Relaxed structures from a DFT study of S substituting for Si at the coincidence interface of B20 CoSi(001) with bcc Ta(110)

They can include metastable forms and reference structures, such as a clean host or a free molecule. Learned potentials proposed many of the starting structures, and made any amorphous part.

A periodic cell (Co72SSi71Ta60), relaxed in r2SCAN with the first 39 atoms held:
204
Lattice="8.7644 0 0 -4.3822 13.1466 0 -0.8282 -0.6811 22.8936" pbc="T T T"
Ta 6.814 1.23 19.333
Ta 3.39 11.872 19.344
Ta 4.036 1.223 19.433
Ta 3.067 3.836 19.439
Ta -1.591 9.248 19.395
Ta 0.177 3.867 19.543
Ta 2.211 6.533 19.49
Ta -0.606 6.578 19.518
Ta 4.35 9.303 19.473
Ta -2.513 11.923 19.539
Ta 1.364 9.167 19.638
Ta 0.454 11.748 19.551
Ta 1.081 1.313 19.651
Ta 6.048 3.891 19.733
Ta 5.11 6.6 19.804
Co 3.717 -0.098 21.542
Co -0.499 -0.012 21.451
Si -1.279 2.252 21.52
Si 2.817 10.682 21.502
Si -1.36 10.786 21.539
Si 2.891 2.192 21.569
Co 3.928 4.419 21.622
Co 3.657 8.494 21.63
Co -0.564 8.584 21.593
Co -0.596 4.449 21.699
Si 6.008 -0.083 21.807
Si -1.608 6.481 21.771
Si 2.978 6.429 21.852
Si -2.849 8.643 21.866
Si 1.578 -0.127 22.225
Co 5.139 2.089 22.169
Si 1.641 4.307 22.166
Co -3.723 10.828 22.197
Co 0.769 2.182 22.435
Si 5.997 4.259 22.443
Co 0.708 6.452 22.447
Si 1.542 8.58 22.363
Co 0.722 10.879 22.38
Co 5.092 6.525 22.614
Co 8.11 1.848 0.711
Co -0.676 10.577 0.748
Si -4.159 12.856 0.74
Co 3.764 1.864 0.769
Co 3.748 10.61 0.79
Si 0.238 12.842 0.828
Si 0.242 4.087 0.913
Si 4.657 4.053 0.862
Co 3.74 6.158 0.942
Si 0.21 8.455 0.905
Co -0.647 6.238 0.955
Si 4.614 8.471 0.978
Si 1.602 1.879 1.623
Si 6 1.864 1.556
Si -2.789 10.648 1.578
Si 1.587 10.659 1.635
Si 1.597 6.244 1.713
Co -1.923 12.786 1.652
Co 2.495 12.789 1.694
Co 2.5 4.003 1.761
Co 6.847 4.002 1.75
Si 5.984 6.255 1.782
Co -1.895 8.41 1.817
Co 2.457 8.4 1.762
Co 0.284 0.569 2.944
Co 4.671 0.573 2.958
Si -0.584 2.687 3.041
Co 0.282 9.349 3.013
Co 4.669 9.354 3.034
Si -0.598 11.483 3
Si 3.799 11.491 3.015
Si 3.81 2.692 3.056
Co 0.29 4.923 3.061
Co 4.673 4.91 3.058
Si -0.586 7.087 3.125
Si 3.786 7.076 3.109
Si 2.43 0.526 3.824
Si 6.814 0.528 3.83
Co 1.553 2.744 3.924
Co 5.941 2.741 3.929
Si 2.435 4.87 3.91
Si 6.815 4.865 3.919
Si -1.96 9.287 3.884
Si 2.417 9.282 3.865
Co -2.827 11.54 3.879
Co 1.546 11.536 3.885
Co 1.558 7.113 3.955
Co 5.933 7.115 3.973
Co -0.639 1.837 5.207
Co 3.744 1.835 5.207
Co -0.637 6.192 5.239
Co 3.753 6.192 5.242
Si 0.235 8.444 5.242
Si 4.62 8.452 5.239
Co -0.623 10.615 5.16
Co 3.741 10.615 5.156
Si -4.144 12.856 5.213
Si 0.244 12.865 5.215
Si 0.243 4.055 5.297
Si 4.623 4.051 5.305
Si 1.607 10.643 6.018
Si -2.769 10.651 5.99
Si 1.607 1.895 6.085
Si 5.988 1.884 6.081
Si 1.614 6.24 6.1
Si 5.991 6.245 6.123
Co -1.893 8.372 6.106
Co 2.49 8.386 6.073
Co -1.897 12.823 6.074
Co 2.472 12.791 6.084
Co 2.478 4.006 6.181
Co 6.861 4.018 6.171
Co 0.314 9.308 7.343
Co 4.694 9.341 7.319
Co 0.285 0.572 7.368
Co 4.649 0.576 7.402
Co 0.292 4.946 7.442
Si -0.554 11.494 7.355
Si 3.788 11.453 7.4
Si -0.57 2.728 7.516
Co 4.687 4.94 7.454
Si -0.6 7.038 7.519
Si 3.838 7.106 7.479
Si 3.768 2.701 7.552
Si 2.502 9.258 8.145
Co -2.817 11.5 8.145
Si 6.803 0.501 8.219
Si -1.934 9.259 8.179
Si 2.437 0.527 8.256
Co 5.924 2.715 8.334
Si -1.925 4.892 8.348
Si 2.417 4.896 8.341
Co 1.58 7.122 8.3
Co 1.568 11.494 8.272
Co 1.537 2.76 8.422
Co 5.946 7.168 8.385
Co -0.567 10.597 9.428
Co -0.64 1.754 9.609
Co 3.776 6.256 9.624
Si 0.202 8.367 9.626
Co 3.774 10.54 9.597
Si -4.154 12.748 9.568
Si 4.585 -0.282 9.821
Co 3.708 1.802 9.787
Si 4.61 4.04 9.773
Co -0.612 6.138 9.847
Si 0.271 3.985 10.226
Si -2.722 10.556 10.15
Si 4.636 8.467 10.279
Co 2.322 8.595 10.335
S 1.44 10.599 10.292
Co -1.997 12.601 10.318
Si 6.046 1.727 10.436
Co 2.475 12.631 10.36
Si 1.474 1.624 10.477
Co 6.733 3.947 10.475
Si 5.926 6.234 10.481
Si 1.729 6.374 10.501
Co -1.825 8.527 10.467
Co 2.539 4.064 10.554
Ta -0.666 10.529 12.241
Ta 0.024 -0.055 12.287
Ta -0.828 2.562 12.438
Ta 4.128 5.28 12.36
Ta 0.296 7.854 12.357
Ta 2.393 10.508 12.431
Ta 2.989 0.126 12.495
Ta 5.824 0.106 12.534
Ta 4.947 2.767 12.5
Ta 3.213 7.816 12.537
Ta -3.545 10.39 12.493
Ta -1.652 5.197 12.587
Ta 1.127 5.227 12.65
Ta -2.661 7.784 12.647
Ta 2.085 2.723 12.656
Ta 0.435 11.782 14.745
Ta 1.029 1.287 14.794
Ta 3.99 1.314 14.83
Ta 6.887 1.327 14.82
Ta -1.555 9.226 14.796
Ta 1.337 9.176 14.776
Ta 4.25 9.194 14.846
Ta -2.47 11.822 14.765
Ta 3.376 11.839 14.756
Ta 0.145 3.929 14.907
Ta 6.012 3.949 14.905
Ta 3.127 3.98 14.905
Ta 5.111 6.545 14.905
Ta -0.703 6.587 14.876
Ta 2.193 6.579 14.915
Ta 0.055 0 17.105
Ta 2.941 -0.042 17.119
Ta 5.833 -0.034 17.076
Ta -0.864 2.602 17.15
Ta -3.455 10.516 17.127
Ta -0.54 10.524 17.1
Ta 2.354 10.486 17.129
Ta 2.052 2.582 17.177
Ta 4.999 2.647 17.212
Ta 1.187 5.26 17.199
Ta -2.612 7.85 17.205
Ta 0.325 7.912 17.196
Ta 3.242 7.89 17.206
Ta -1.724 5.228 17.269
Ta 4.148 5.293 17.27

A periodic cell (Co72SSi71Ta60), relaxed in r2SCAN with the first 39 atoms held:
204
Lattice="8.7644 0 0 -4.3822 13.1466 0 -0.8282 -0.6811 22.8936" pbc="T T T"
Ta 6.814 1.23 19.333
Ta 3.39 11.872 19.344
Ta 4.036 1.223 19.433
Ta 3.067 3.836 19.439
Ta -1.591 9.248 19.395
Ta 0.177 3.867 19.543
Ta 2.211 6.533 19.49
Ta -0.606 6.578 19.518
Ta 4.35 9.303 19.473
Ta -2.513 11.923 19.539
Ta 1.364 9.167 19.638
Ta 0.454 11.748 19.551
Ta 1.081 1.313 19.651
Ta 6.048 3.891 19.733
Ta 5.11 6.6 19.804
Co 3.717 -0.098 21.542
Co -0.499 -0.012 21.451
Si -1.279 2.252 21.52
Si 2.817 10.682 21.502
Si -1.36 10.786 21.539
Si 2.891 2.192 21.569
Co 3.928 4.419 21.622
Co 3.657 8.494 21.63
Co -0.564 8.584 21.593
Co -0.596 4.449 21.699
Si 6.008 -0.083 21.807
Si -1.608 6.481 21.771
Si 2.978 6.429 21.852
Si -2.849 8.643 21.866
Si 1.578 -0.127 22.225
Co 5.139 2.089 22.169
Si 1.641 4.307 22.166
Co -3.723 10.828 22.197
Co 0.769 2.182 22.435
Si 5.997 4.259 22.443
Co 0.708 6.452 22.447
Si 1.542 8.58 22.363
Co 0.722 10.879 22.38
Co 5.092 6.525 22.614
Co 8.102 1.851 0.707
Co -0.686 10.578 0.745
Si -4.168 12.857 0.735
Co 3.756 1.867 0.767
Co 3.74 10.611 0.788
Si 0.229 12.842 0.824
Si 0.235 4.09 0.911
Si 4.649 4.057 0.86
Co 3.73 6.161 0.941
Si 0.202 8.456 0.903
Co -0.655 6.241 0.955
Si 4.605 8.47 0.977
Si 1.592 1.883 1.62
Si 5.99 1.868 1.552
Si -2.8 10.649 1.576
Si 1.577 10.66 1.634
Co -1.935 12.789 1.644
Co 6.837 4.008 1.746
Si 1.587 6.25 1.714
Co 2.483 12.792 1.686
Co 2.489 4.009 1.757
Si 5.973 6.259 1.782
Co -1.906 8.413 1.814
Co 2.446 8.404 1.761
Co 0.267 0.574 2.933
Co 4.654 0.578 2.948
Si -0.599 2.692 3.033
Si 3.793 2.698 3.049
Co 0.267 9.352 3.01
Co 4.651 9.355 3.03
Si -0.615 11.486 2.993
Si 3.781 11.494 3.009
Co 0.275 4.931 3.056
Co 4.655 4.917 3.053
Si -0.6 7.093 3.125
Si 3.769 7.081 3.109
Si 2.411 0.531 3.813
Si 6.796 0.535 3.819
Co 1.534 2.752 3.915
Co 5.922 2.751 3.917
Si 2.418 4.878 3.908
Si 6.798 4.875 3.912
Si -1.981 9.289 3.879
Si 2.397 9.285 3.868
Co -2.848 11.543 3.869
Co 1.526 11.542 3.877
Co 1.543 7.123 3.958
Co 5.912 7.123 3.972
Co -0.65 10.62 5.147
Co 3.717 10.617 5.147
Co -0.659 1.846 5.195
Co 3.717 1.844 5.192
Co -0.656 6.204 5.237
Co 3.725 6.204 5.244
Si 0.214 8.451 5.244
Si 4.588 8.456 5.245
Si -4.169 12.861 5.2
Si 0.221 12.875 5.202
Si 0.224 4.067 5.288
Si 4.598 4.061 5.297
Si -2.801 10.648 5.977
Si 1.581 10.658 6.01
Co -1.926 12.829 6.048
Si 1.584 1.903 6.075
Si 5.962 1.902 6.061
Si 1.592 6.257 6.106
Si 5.969 6.254 6.119
Co -1.921 8.374 6.096
Co 2.461 8.404 6.101
Co 2.45 12.812 6.063
Co 2.455 4.013 6.176
Co 6.838 4.042 6.151
Co 0.258 0.578 7.347
Co 0.286 9.324 7.338
Co 4.652 9.348 7.327
Si -0.584 11.514 7.33
Co 4.621 0.599 7.38
Co 0.267 4.96 7.429
Co 4.661 4.956 7.441
Si 3.74 11.46 7.39
Si -0.603 2.738 7.483
Si -0.623 7.051 7.531
Si 3.805 7.12 7.495
Si 3.74 2.702 7.556
Co -2.86 11.509 8.114
Si 2.4 0.512 8.229
Si 6.748 0.539 8.201
Si -1.969 9.25 8.154
Si 2.432 9.295 8.202
Co 1.529 11.55 8.212
Co 5.907 2.744 8.266
Si 2.391 4.894 8.332
Co 1.546 7.126 8.316
Co 1.482 2.78 8.404
Si -1.948 4.874 8.355
Co 5.926 7.155 8.388
Co -0.656 10.612 9.374
Si -4.162 12.738 9.541
Co -0.643 1.771 9.574
Co 3.769 6.22 9.62
Si 0.214 8.458 9.65
Co 3.723 10.549 9.605
Co 3.593 1.738 9.719
Si 4.583 3.973 9.744
Co -0.637 6.134 9.847
Si 0.201 12.822 9.872
Si -2.779 10.531 10.103
Si 4.625 8.455 10.246
Si 0.251 4.008 10.266
Si 1.398 10.623 10.269
Co -2.042 12.562 10.315
Co 2.512 12.652 10.342
Co 2.344 8.532 10.365
Si 1.473 1.626 10.463
Co 6.698 3.857 10.501
Co 2.516 4.046 10.54
Si 5.91 6.213 10.475
Si 1.712 6.344 10.49
Co -1.842 8.522 10.452
S 6.63 1.619 11.012
Ta -0.61 10.505 12.197
Ta 0.06 -0.041 12.269
Ta 4.181 5.222 12.349
Ta 0.339 7.852 12.36
Ta 3.01 0.099 12.464
Ta 4.964 2.684 12.459
Ta 3.261 7.769 12.53
Ta -3.487 10.401 12.482
Ta 2.479 10.443 12.483
Ta 5.813 -0.066 12.581
Ta -0.705 2.619 12.618
Ta 2.149 2.706 12.644
Ta -1.619 5.196 12.576
Ta -2.621 7.774 12.63
Ta 1.175 5.228 12.674
Ta 1.086 1.271 14.824
Ta 4.023 1.288 14.823
Ta 1.371 9.144 14.785
Ta -1.529 9.212 14.796
Ta 4.281 9.176 14.847
Ta 0.445 11.74 14.775
Ta -2.453 11.805 14.76
Ta 3.405 11.817 14.761
Ta 6.909 1.297 14.857
Ta 0.204 3.935 14.946
Ta 6.044 3.925 14.888
Ta 3.172 3.959 14.893
Ta 5.152 6.526 14.896
Ta -0.67 6.577 14.877
Ta 2.235 6.562 14.923
Ta 0.066 -0.011 17.118
Ta 2.951 -0.05 17.113
Ta 5.84 -0.046 17.091
Ta -3.442 10.504 17.127
Ta -0.529 10.512 17.105
Ta 2.372 10.471 17.134
Ta -0.842 2.593 17.166
Ta 2.079 2.574 17.181
Ta 5.018 2.638 17.212
Ta 1.209 5.258 17.205
Ta -2.599 7.842 17.203
Ta 0.338 7.904 17.198
Ta 3.264 7.877 17.208
Ta -1.707 5.218 17.269
Ta 4.172 5.279 17.262

A periodic cell (Co72SSi71Ta60), relaxed in r2SCAN with the first 39 atoms held:
204
Lattice="8.7644 0 0 -4.3822 13.1466 0 -0.8282 -0.6811 22.8936" pbc="T T T"
Ta 6.814 1.23 19.333
Ta 3.39 11.872 19.344
Ta 4.036 1.223 19.433
Ta 3.067 3.836 19.439
Ta -1.591 9.248 19.395
Ta 0.177 3.867 19.543
Ta 2.211 6.533 19.49
Ta -0.606 6.578 19.518
Ta 4.35 9.303 19.473
Ta -2.513 11.923 19.539
Ta 1.364 9.167 19.638
Ta 0.454 11.748 19.551
Ta 1.081 1.313 19.651
Ta 6.048 3.891 19.733
Ta 5.11 6.6 19.804
Co 3.717 -0.098 21.542
Co -0.499 -0.012 21.451
Si -1.279 2.252 21.52
Si 2.817 10.682 21.502
Si -1.36 10.786 21.539
Si 2.891 2.192 21.569
Co 3.928 4.419 21.622
Co 3.657 8.494 21.63
Co -0.564 8.584 21.593
Co -0.596 4.449 21.699
Si 6.008 -0.083 21.807
Si -1.608 6.481 21.771
Si 2.978 6.429 21.852
Si -2.849 8.643 21.866
Si 1.578 -0.127 22.225
Co 5.139 2.089 22.169
Si 1.641 4.307 22.166
Co -3.723 10.828 22.197
Co 0.769 2.182 22.435
Si 5.997 4.259 22.443
Co 0.708 6.452 22.447
Si 1.542 8.58 22.363
Co 0.722 10.879 22.38
Co 5.092 6.525 22.614
Co 8.109 1.857 0.709
Co -0.677 10.579 0.747
Si -4.162 12.861 0.733
Co 3.765 1.872 0.767
Co 3.745 10.611 0.789
Si 0.237 12.847 0.822
Si 0.244 4.095 0.912
Si 4.658 4.063 0.861
Co 3.741 6.167 0.946
Si 0.209 8.459 0.906
Co -0.648 6.244 0.958
Si 4.612 8.474 0.978
Si 1.602 1.89 1.619
Si 5.999 1.876 1.551
Si -2.792 10.653 1.571
Si 1.583 10.662 1.634
Co -1.925 12.796 1.64
Si 1.597 6.255 1.716
Co 2.49 12.797 1.683
Co 2.499 4.016 1.759
Co 6.846 4.016 1.751
Si 5.985 6.268 1.787
Co -1.898 8.417 1.819
Co 2.453 8.407 1.766
Co 0.278 0.582 2.93
Co 4.668 0.584 2.948
Si -0.584 2.701 3.032
Si 3.811 2.708 3.048
Co 0.276 9.354 3.02
Co 4.664 9.36 3.037
Si -0.602 11.492 2.989
Si 3.788 11.501 3.001
Co 0.291 4.938 3.06
Co 4.675 4.928 3.06
Si -0.584 7.1 3.129
Si 3.787 7.088 3.114
Si 2.429 0.546 3.805
Si 6.811 0.543 3.815
Co -2.836 11.562 3.845
Co 1.553 2.76 3.912
Co 5.941 2.759 3.918
Si 2.438 4.887 3.912
Si 6.819 4.883 3.919
Si -1.966 9.303 3.881
Si 2.409 9.289 3.872
Co 1.538 11.544 3.879
Co 1.557 7.13 3.97
Co 5.94 7.145 3.996
Co 3.73 10.632 5.142
Co -0.638 1.859 5.194
Co 3.742 1.856 5.193
Co -0.634 6.211 5.249
Si 4.601 8.468 5.242
Co -0.645 10.624 5.158
Si -4.153 12.88 5.188
Si 0.24 12.886 5.194
Si 0.248 4.071 5.289
Si 4.625 4.07 5.303
Co 3.753 6.213 5.25
Si 0.227 8.456 5.262
Si -2.809 10.713 5.936
Si 1.598 10.659 6.014
Co -1.911 12.847 6.046
Si 1.606 1.914 6.071
Si 5.99 1.905 6.063
Si 1.621 6.258 6.113
Si 5.993 6.256 6.125
Co 2.495 8.411 6.114
Co 2.474 12.815 6.053
Co 2.484 4.022 6.177
Co 6.863 4.037 6.165
Co -1.904 8.417 6.19
Co 0.283 0.582 7.348
Co 0.325 9.321 7.338
Co 4.703 9.373 7.324
Si -0.55 11.547 7.318
Co 4.652 0.599 7.37
Co 0.308 4.939 7.438
Si 3.76 11.471 7.397
Si -0.566 2.737 7.5
Si 3.771 2.712 7.545
Co 4.691 4.955 7.459
Si -0.562 7.009 7.521
Si 3.82 7.117 7.504
Co -2.846 11.497 8.13
Si 2.441 0.538 8.22
Si 6.802 0.52 8.199
S -2.097 9.222 8.204
Si 2.455 9.295 8.222
Co 1.546 11.546 8.205
Co 5.926 2.726 8.32
Si -1.913 4.891 8.349
Si 2.426 4.897 8.348
Co 1.574 7.131 8.327
Co 1.546 2.765 8.407
Co 5.966 7.168 8.354
Co -0.718 10.519 9.313
Si -4.154 12.77 9.532
Co -0.631 1.773 9.587
Co 3.783 6.255 9.633
Co 3.745 10.557 9.627
Si 0.239 8.422 9.706
Co 3.731 1.772 9.764
Si 4.612 4.031 9.773
Co -0.603 6.149 9.848
Si 0.222 12.774 9.81
Si 0.27 3.983 10.227
Si -2.793 10.643 10.249
Si 1.379 10.602 10.249
Co -1.982 12.637 10.252
Co 2.503 12.659 10.347
Si 6.04 1.708 10.41
Co 2.354 8.534 10.381
Si 1.485 1.629 10.456
Co 6.732 3.937 10.469
Si 5.927 6.244 10.476
Si 1.734 6.345 10.517
Co -1.87 8.544 10.452
Si 4.597 8.512 10.47
Co 2.541 4.034 10.553
Ta -0.608 10.505 12.207
Ta 0.063 -0.128 12.259
Ta -0.816 2.505 12.409
Ta 4.153 5.234 12.364
Ta 0.316 7.824 12.377
Ta 5.839 0.02 12.486
Ta 3 0.086 12.46
Ta 4.959 2.72 12.489
Ta 2.436 10.437 12.486
Ta -1.638 5.16 12.579
Ta 3.222 7.746 12.597
Ta -3.524 10.32 12.588
Ta 2.101 2.683 12.653
Ta 1.136 5.188 12.663
Ta -2.623 7.738 12.661
Ta 0.449 11.751 14.739
Ta 1.042 1.253 14.784
Ta 4.004 1.278 14.808
Ta 6.895 1.294 14.796
Ta 1.35 9.142 14.796
Ta -1.532 9.195 14.818
Ta -2.453 11.798 14.77
Ta 3.386 11.812 14.758
Ta 0.153 3.884 14.901
Ta 3.14 3.937 14.904
Ta 6.024 3.908 14.896
Ta -0.692 6.547 14.886
Ta 2.2 6.535 14.939
Ta 5.127 6.501 14.921
Ta 4.263 9.16 14.889
Ta 2.95 -0.053 17.113
Ta 0.061 -0.009 17.103
Ta 5.842 -0.045 17.069
Ta -0.86 2.583 17.147
Ta -3.444 10.507 17.142
Ta -0.532 10.514 17.107
Ta 2.358 10.475 17.142
Ta 2.057 2.563 17.175
Ta 5.002 2.624 17.203
Ta 1.189 5.237 17.201
Ta -2.608 7.831 17.214
Ta 0.325 7.897 17.202
Ta 3.248 7.869 17.221
Ta -1.719 5.205 17.271
Ta 4.155 5.267 17.272

A slab (Co72SSi71Ta60, net moment 0.2 μB), relaxed in r2SCAN with the first 39 atoms held:
204
Lattice="8.7644 0 0 -4.3822 13.1466 0 0 0 33.8" pbc="T T F"
Ta 6.814 1.23 13.277
Ta -1.591 9.248 13.339
Ta 3.39 11.872 13.288
Ta 4.036 1.223 13.378
Ta 3.067 3.836 13.383
Ta 2.211 6.533 13.435
Ta 4.35 9.303 13.417
Ta 0.177 3.867 13.487
Ta -0.606 6.578 13.462
Ta 0.454 11.748 13.495
Ta -2.513 11.923 13.483
Ta 1.081 1.313 13.595
Ta 1.364 9.167 13.582
Ta 6.048 3.891 13.677
Ta 5.11 6.6 13.748
Si 2.817 10.682 15.446
Co 3.883 13.135 15.395
Si 2.891 2.192 15.513
Si 7.485 2.252 15.464
Co -0.564 8.584 15.537
Si -1.36 10.786 15.483
Co -0.665 13.049 15.486
Co -0.596 4.449 15.643
Co 3.928 4.419 15.566
Co 3.657 8.494 15.574
Si -1.608 6.481 15.715
Si 2.978 6.429 15.796
Si -2.849 8.643 15.81
Si 1.626 13.064 15.751
Co 5.139 2.089 16.113
Si 1.641 4.307 16.11
Co 5.041 10.828 16.141
Si -2.804 13.02 16.169
Si 1.542 8.58 16.307
Co 0.722 10.879 16.324
Co 0.769 2.182 16.38
Si 5.997 4.259 16.387
Co 0.708 6.452 16.391
Co 5.092 6.525 16.558
S 2.225 6.549 4.865
Ta 5.881 0.004 6.517
Ta -0.851 2.604 6.539
Ta 2.107 2.582 6.549
Ta 5.002 2.615 6.52
Ta 1.141 5.142 6.506
Ta 4.102 5.237 6.484
Ta 7.019 5.227 6.545
Ta -2.563 7.881 6.533
Ta 0.344 7.856 6.471
Ta 3.312 7.96 6.504
Ta -3.469 10.498 6.521
Ta -0.557 10.491 6.504
Ta 2.365 10.545 6.534
Ta -4.349 13.121 6.52
Ta -1.416 13.122 6.524
Ta 1.357 9.169 8.747
Ta 0.474 11.8 8.748
Ta 1.064 1.299 8.768
Ta 3.976 1.302 8.775
Ta 6.893 1.312 8.767
Ta 0.161 3.915 8.817
Ta 3.105 3.939 8.788
Ta 6.008 3.941 8.797
Ta 5.15 6.548 8.78
Ta -0.699 6.555 8.79
Ta 2.225 6.556 8.771
Ta -1.558 9.178 8.769
Ta 4.298 9.181 8.805
Ta -2.443 11.811 8.761
Ta 3.399 11.809 8.776
Ta 1.459 13.115 11.048
Ta 0.067 0.014 11.079
Ta -0.859 2.621 11.098
Ta 2.064 2.599 11.109
Ta 1.198 5.25 11.119
Ta 6.155 7.821 11.138
Ta 0.34 7.877 11.139
Ta 3.259 7.865 11.14
Ta -3.445 10.501 11.102
Ta -0.529 10.502 11.073
Ta 2.361 10.458 11.106
Ta -1.433 13.106 11.083
Ta 5.004 2.651 11.15
Ta -1.721 5.221 11.19
Ta 4.144 5.283 11.179
Co 7.272 1.154 17.548
Co 2.925 1.188 17.607
Co -1.519 9.893 17.59
Co 2.904 9.937 17.632
Si 3.777 12.17 17.577
Si -0.594 3.414 17.744
Si 3.826 3.376 17.694
Si -0.62 7.779 17.744
Si -0.611 12.159 17.66
Co 2.9 5.478 17.78
Co -1.49 5.571 17.795
Si 3.768 7.793 17.814
Si 5.158 1.191 18.397
Si 5.133 9.979 18.427
Si 0.764 1.194 18.46
Si 0.743 9.973 18.481
Co -2.761 12.104 18.495
Co 1.662 12.1 18.533
Co 1.665 3.325 18.597
Co 6.014 3.325 18.583
Si 0.757 5.583 18.555
Si 5.144 5.58 18.623
Co 1.617 7.732 18.61
Co 6.026 7.735 18.663
Co -0.545 13.03 19.791
Co 3.818 13.034 19.775
Si 2.971 2.008 19.887
Si 7.34 2.01 19.873
Co 3.826 4.237 19.883
Co -0.543 4.253 19.888
Si 2.941 6.408 19.947
Co -0.568 8.677 19.86
Co 3.836 8.679 19.878
Si -1.445 10.802 19.855
Si 2.959 10.806 19.876
Si -1.418 6.421 19.966
Co 0.712 2.062 20.748
Si 1.593 4.202 20.744
Si 5.978 4.197 20.744
Si -2.805 8.622 20.749
Si 1.575 8.611 20.726
Co 0.704 10.853 20.735
Co 5.093 10.86 20.744
Si -2.793 12.983 20.667
Si 1.587 12.99 20.677
Co 5.101 2.065 20.752
Co 0.719 6.46 20.808
Co 5.079 6.464 20.808
Co 2.901 1.148 22.03
Co 7.287 1.152 22.029
Co -1.477 9.943 22.034
Co 2.897 9.932 22.031
Si -0.596 3.387 22.111
Si 3.777 3.382 22.109
Co -1.48 5.534 22.067
Co 2.897 5.528 22.078
Si -0.61 7.79 22.111
Si 3.772 7.787 22.116
Si -0.608 12.17 22.065
Si 3.776 12.173 22.068
Si 0.771 1.211 22.896
Si 5.148 1.206 22.893
Si 0.765 5.595 22.949
Si 5.154 5.588 22.931
Si 0.756 9.984 22.892
Si 5.144 9.985 22.896
Co -2.747 12.121 22.941
Co 1.632 12.12 22.939
Co 6.019 3.342 22.974
Co 1.639 3.36 22.998
Co 1.635 7.744 22.973
Co 6.017 7.742 22.975
Co 3.839 4.28 24.239
Co -0.555 8.669 24.24
Co 3.833 8.672 24.236
Co -0.553 13.048 24.219
Co 3.839 13.045 24.218
Si 2.944 2.041 24.312
Si 7.33 2.032 24.307
Co -0.548 4.277 24.253
Si -1.434 6.41 24.335
Si 2.94 6.419 24.334
Si -1.442 10.808 24.294
Si 2.945 10.811 24.294
Co 0.703 2.055 25.134
Co 5.075 2.059 25.131
Si 5.966 4.219 25.133
Co 5.093 6.446 25.127
Si -2.805 8.601 25.127
Si 1.579 8.62 25.094
Co 0.695 10.834 25.112
Co 5.076 10.831 25.116
Si -2.802 12.974 25.11
Si 1.571 12.979 25.099
Si 1.522 4.269 25.223
Co 0.7 6.463 25.176
Co 2.93 1.127 26.407
Co 7.31 1.105 26.393
Co 2.983 5.527 26.395
Co -1.445 9.912 26.402
Co 2.94 9.899 26.399
Co -1.448 5.48 26.451
Si -0.602 3.303 26.64
Si -0.593 7.769 26.613
Si 3.804 3.386 26.656
Si 3.822 7.744 26.668
Si -0.566 12.133 26.674
Si 3.817 12.121 26.672
Co 5.989 3.292 27.248
Co 1.618 7.688 27.196
Co -2.759 12.065 27.233
Co 1.624 12.076 27.224
Si 0.772 1.089 27.297
Si 5.17 1.121 27.286
Co 1.606 3.26 27.29
Si 5.173 5.507 27.307
Co 6.002 7.694 27.257
Si 0.794 9.921 27.278
Si 5.177 9.904 27.287
